## LiNa3Br3Cl (R3m, No. 160)
AM05 results
remark: doubtful: it includes the strain energy of another functional's geometry
energy of mixing from Na3LiBr4 and Na3LiCl4 in the P-43m structure: 1.902 meV/atom